formula	symmetry	theory	remark	density of states within about 0.2 eV of the Fermi energy [states/eV per atom]	spin polarization near the Fermi level [%]	maximum local spin moment [μB]
AlFe₃Ga₂Gd₃	Amm2	GGA-PBEsol	doubtful	1.062	-7.81	6.737